Computed values

compound  case  theory  remark  result
reaction Cu(dmap)* → Cu(CH3N(CH2)CH2CH(CH3)O)* + H* on Al/Cu-terminated θ-CuAl2(101)  dmap: 1-dimethylamino-2-propoxide  harmonic transition-state theory on optB88-vdW//rev-vdW-DF2  the same calculation in rev-vdW-DF2 missed its lab check on barriers; the surface itself rearranges  log10 of the backward rate constant in site⁻¹ s⁻¹ at 300 °C and unit coverages -0.3
reaction Ni(tmeda)(C2H5)Cl* → Ni(tmeda)(C2H4)Cl* + H* on Al-terminated NiAl(100)  tmeda: tetramethylethylenediamine  harmonic transition-state theory on r²SCAN+rVV10//rev-vdW-DF2  the same calculation in rev-vdW-DF2 missed its lab check on barriers; a bond is so stretched that an adsorbate may be little more than its pieces; the path may rise further; only an estimate, as no saddle converged  log10 of the backward rate constant in site⁻¹ s⁻¹ at 300 °C and unit coverages 1.2
H transfer to the surface, Mo((CH3)3CN)2(N(CH3)2)2* → Mo((CH3)3CN)2(CH3NCH2)(N(CH3)2)* + H*, on the (110) surface of molybdenum carrying 4.6 preadsorbed CN per nm²  1.75 nm² surface supercell  harmonic transition-state theory on RPBE//rev-vdW-DF2  the layer rearranges into a higher form than its reference, and a lower one may exist; the surface itself rearranges  log10 of the backward rate constant in site⁻¹ s⁻¹ at 300 °C and unit coverages -0.3
reaction Ir(EtCp)(chd)* → Ir(cyclo[CH2CHCHCHCHCH])(EtCp)* + H* on Ir(111)  chd: 1,3-cyclohexadiene  harmonic transition-state theory on r²SCAN+rVV10//rev-vdW-DF2  the same calculation in rev-vdW-DF2 missed its lab check on barriers; an adsorbate's ring lies on the surface, and has nearly left its metal  log10 of the backward rate constant in site⁻¹ s⁻¹ at 300 °C and unit coverages -17.6
dissociation of adsorbed SiCl3CH3 into adsorbed SiCl2CH3 and Cl on Co(0001)  -  harmonic transition-state theory on RPBE//rev-vdW-DF2  further bonds break past the saddle  log10 of the backward rate constant in site⁻¹ s⁻¹ at 300 °C and unit coverages -3.4; log₁₀ of the surface reaction probability per collision from the gas phase at 300 °C -16.0
the reaction SiH3CH3* → CH3* + SiH3* on Pt(111)  -  harmonic transition-state theory on RPBE//rev-vdW-DF2  it probably has a faster way to split; only an estimate, as no saddle converged; a reactant or product has no intact minimum  log10 of the backward rate constant in site⁻¹ s⁻¹ at 300 °C and unit coverages 6.8
the reaction I2* → 2 I* on Si/Ti-terminated Ti5Si3(0001)  -  harmonic transition-state theory on rev-vdW-DF2  this method missed its lab check on barriers; the program warned about an electronic state; no saddle was found on the path; a reactant or product has no intact minimum  log10 of the backward rate constant in site⁻¹ s⁻¹ at 300 °C and unit coverages -16.0
Si2H6(ad) → SiH3SiH2(ad) + H(ad) on Ni/Si-terminated NiSi(111) precovered with PF3 at 2.6 × 10¹⁴ cm⁻²  1.16 nm² surface supercell  harmonic transition-state theory on RPBE//rev-vdW-DF2  the layer rearranges into a higher form than its reference, and a lower one may exist  log10 of the backward rate constant in site⁻¹ s⁻¹ at 300 °C and unit coverages -1.7